Simulation summary

formula & symmetry & functional & remark & residual resistivity per at.% of excess Ni (dilute limit, with Ni on Si's site as the compensating defect) [μΩ cm] \\
\hline
NiSi₂ (nickel silicide) & #225 & RPBE + defect scattering theory & not checked against measurements; this defect holds the excess only above a site fraction of about 1e-04 at 400 °C; the real crystal may never be dilute in its defects & 11.2 \\